interstitial O near the interface of amorphous HfO2 on amorphous InGaZnO4, 0.0 Å into the amorphous HfO2 from interface 1, bonded to 2 O at charge +2, bonded to 1 Ga + 1 Hf + 1 Zn at charge -2, Fermi level at the VBM of amorphous InGaZnO4, against O2 molecules by HSE (remark: one site in one model; its depth differs with its charge; not checked against measurements) → formation energy of the +2 charge state -1.44 eV
SiH3SiH2 adsorbed on Si-precovered Ir(211) with 3.7 Si atoms per nm², A = 1.09 nm² by rev-vdW-DF2 (remark: a pose with a barely broken bond is lower; an adsorbed state may be short-lived) → minimum Si(ads)-Si(surf) bond distance 2.35 Å, longest intra-adsorbate Si-H bond length 1.50 Å, adsorbate Si–Si bond length 2.35 Å
SiH2I2 on Si-terminated TaSi2(10-12) with 11.8 preadsorbed Si atoms per nm², A = 1.53 nm² by rev-vdW-DF2 → q_Bader(ads) -0.01 e, ΔΦ_ads -0.12 eV, harmonic ν_max of the adsorbate 2181 cm-1
β-Ga2O3 (C2/m) with P on 1.67% of the Ga sites (6.3×10²⁰ cm⁻³), periodic array of neutral dopants, site beside 4 O, at the undoped r2SCAN lattice, site symmetry m, no spin-orbit coupling by LAK on r2SCAN geometries (remark: not checked against measurements) → number of conduction electrons per impurity atom 2